Calculated properties

When a neutral Ba vacancy in BaCaZnSe3 (space group Cmcm) (36-atom cell) is calculated with DFT-r2SCAN, the mean outward shift of the defect site's first shell of neighbours is 0.064 Å and the largest shift of a host atom is 0.147 Å.
When a neutral missing Pt atom (v(Pt)) in Pt2Ta2ZrSe10 (space group P-3m1) (45-site supercell) is calculated with r²SCAN+D3(BJ), the mean outward shift of the defect site's first shell of neighbours is -0.185 Å and the largest shift of a host atom is 0.541 Å.
When a neutral Zn-on-Ge antisite in ZnSnGe2O7 (space group C2) (33-atom cell) is calculated with DFT-HSE06, the mean outward shift of the defect site's first shell of neighbours is 0.161 Å and the largest shift of a host atom is 0.865 Å.
We ran DFT-r2SCAN on a neutral missing Pt atom (v(Pt)) in Cu3Pt2 (space group C2/m) (30-site supercell) and found that its mean outward shift of the defect site's first shell of neighbours is -0.047 Å and its largest shift of a host atom is 0.082 Å.
We ran DFT-PBEsol on a neutral missing Si atom (v(Si)) in Pd2PuSi2 (space group Fmmm) (30-site supercell) and found that its mean outward shift of the defect site's first shell of neighbours is -0.040 Å and its largest shift of a host atom is 0.086 Å.
When a neutral missing S atom (v(S)) (site 2 of 7) in W3TaS7Se (space group Cm) (24-site supercell) is calculated with r²SCAN+D3(BJ), the mean outward shift of the defect site's first shell of neighbours is -0.037 Å and the largest shift of a host atom is 0.046 Å.
We ran DFT-PBEsol on neutral Ca on the Bi site (Ca(Bi)) in Bi2RuCaO8 (space group P2/m) (24-site supercell) and found that its mean outward shift of the defect site's first shell of neighbours is 0.062 Å and its largest shift of a host atom is 0.241 Å.
When neutral Bi on the Ge site (Bi(Ge)) in Y4GeBi2Te (space group P2/m) (32-site supercell) is calculated with DFT-r2SCAN, the mean outward shift of the defect site's first shell of neighbours is 0.159 Å and the largest shift of a host atom is 0.161 Å.
We ran DFT-r2SCAN on neutral C on the S site (C(S)) in Hf4C3S (space group R-3m) (32-site supercell) and found that its mean outward shift of the defect site's first shell of neighbours is -0.183 Å and its largest shift of a host atom is 0.190 Å.
When neutral Cr on the Sb site (Cr(Sb)) in Pt6CrSb (space group P4/mmm) (32-site supercell) is calculated with DFT-PBEsol, the mean outward shift of the defect site's first shell of neighbours is -0.050 Å and the largest shift of a host atom is 0.055 Å.
When a neutral O vacancy (next to 1 Hf and 2 Sn) in HfSnO4 (space group P-421m) (24-atom cell) is calculated with DFT-r2SCAN, the mean outward shift of the defect site's first shell of neighbours is -0.053 Å and the largest shift of a host atom is 0.256 Å.
When a neutral missing Zn atom (v(Zn)) in ZnAg2Sr (space group R3m) (32-site supercell) is calculated with DFT-r2SCAN, the mean outward shift of the defect site's first shell of neighbours is -0.007 Å and the largest shift of a host atom is 0.262 Å.
We ran DFT-r2SCAN on a neutral missing Se atom (v(Se)) (next to 3 Cu and 1 Mn) in WMnCu6Se8 (space group P-4m2) (32-site supercell) and found that its mean outward shift of the defect site's first shell of neighbours is 0.454 Å and its largest shift of a host atom is 0.625 Å.
We ran r²SCAN+D3(BJ) on a neutral missing Se atom (v(Se)) (site 2 of 3) in In4Se3S (space group P-3m1) (48-site supercell) and found that its mean outward shift of the defect site's first shell of neighbours is -0.391 Å and its largest shift of a host atom is 0.392 Å.
We ran DFT-r2SCAN on a neutral Ge vacancy (site 9 of 9) in Sn7Ge9 (space group P3m1) (48-atom cell) and found that its mean outward shift of the defect site's first shell of neighbours is -0.394 Å and its largest shift of a host atom is 0.430 Å.
We ran DFT-r2SCAN on neutral vanadium on the Ti site in AuVTi2 (space group P42/mmc) (32-site supercell) and found that its mean outward shift of the defect site's first shell of neighbours is -0.021 Å and its largest shift of a host atom is 0.075 Å.
When a neutral missing Ga atom (v(Ga)) (next to 3 P and 1 Sb) in Ga4InP4Sb (space group Imm2) (30-site supercell) is calculated with DFT-r2SCAN, the mean outward shift of the defect site's first shell of neighbours is -0.504 Å and the largest shift of a host atom is 2.145 Å.
We ran DFT-r2SCAN on neutral Sb on the Sn site (Sb(Sn)) in Sn2Sc5Sb (space group I4/mcm) (32-site supercell) and found that its mean outward shift of the defect site's first shell of neighbours is -0.002 Å and its largest shift of a host atom is 0.039 Å.
When neutral Mo on the Pd site (Mo(Pd)) in PdMoTi2 (space group Fm-3m) (32-site supercell) is calculated with DFT-r2SCAN, the mean outward shift of the defect site's first shell of neighbours is -0.036 Å and the largest shift of a host atom is 0.036 Å.
We ran DFT-PBEsol on a neutral missing Se atom (v(Se)) (site 1 of 3) in Zn7Se6Te (space group Imm2) (28-site supercell) and found that its mean outward shift of the defect site's first shell of neighbours is -0.210 Å and its largest shift of a host atom is 0.758 Å.
We ran DFT-r2SCAN on a neutral N vacancy (next to 1 Hf, 2 Ti and 3 Zr) in HfZr2TiN4 (space group I-4m2) (32-atom cell) and found that its mean outward shift of the defect site's first shell of neighbours is 0.035 Å and its largest shift of a host atom is 0.081 Å.
When a neutral Sn vacancy in Zr4SnPN2 (space group P-6m2) (32-atom cell) is calculated with DFT-r2SCAN, the mean outward shift of the defect site's first shell of neighbours is -0.012 Å and the largest shift of a host atom is 0.064 Å.
When a neutral Se-on-S antisite (site 2 of 5) in Zn8S5SeTe2 (space group P3m1) (48-atom cell) is calculated with DFT-PBEsol, the mean outward shift of the defect site's first shell of neighbours is 0.088 Å and the largest shift of a host atom is 0.092 Å.
We ran DFT-r2SCAN on neutral Si on the Ni site (Si(Ni)) in Ni2YSiP (space group I4mm) (25-site supercell) and found that its mean outward shift of the defect site's first shell of neighbours is 0.107 Å and its largest shift of a host atom is 0.118 Å.